Calculated properties

Within RPBE, Cu self-diffusion along the Σ17 (410)[001] symmetric tilt grain boundary in fcc Cu (remark: the same calculation in r2SCAN missed its lab check) is found to have a copper vacancy formation energy of 0.35 eV and a Cu self-interstitial formation energy of 0.24 eV.
Cu self-diffusion along the coincidence interface of Cu(001) with TiN(001) (surface cell ratio 13:9, misorientation 33.7°, ε1 = 1.5% and ε2 = 1.5% in TiN) was studied in DFT (r2SCAN) (remark: this method missed its lab check; an idealized interface), where its copper vacancy formation energy equals 0.25 eV and its Cu self-interstitial formation energy equals 0.45 eV.
Within DFT (PBEsol), Cu self-diffusion along the coincidence interface of Cu(111) with bcc Ta(110) (surface cell ratio 14:10, misorientation 10.2°, Ta strain ε1 = 3.1%, ε2 = -2.7%) (remark: the same calculation in r2SCAN missed its lab check; an idealized interface) is found to have a copper vacancy formation energy of 0.57 eV and a Cu self-interstitial formation energy of 1.73 eV.
Within RPBE, Cu self-diffusion along the coincidence interface of Cu(111) with Ti(0001) (surface cell ratio 4:3, misorientation 30°, Ti strain ε1 = -0.6%, ε2 = -0.6%) (remark: the same calculation in r2SCAN missed its lab check; an idealized interface; metastable, as the host can rebuild around the defect) is found to have a copper vacancy formation energy of 1.01 eV.
Within DFT (r2SCAN), Cu self-diffusion along the coincidence interface of Cu(111) with C-terminated 3C-SiC(-1-1-1) (surface cell ratio 13:9, misorientation 13.9°, ε1 = -1.4% and ε2 = -1.4% in SiC) (remark: this method missed its lab check; an idealized interface) is found to have a copper vacancy formation energy of 0.55 eV and a Cu self-interstitial formation energy of 2.77 eV.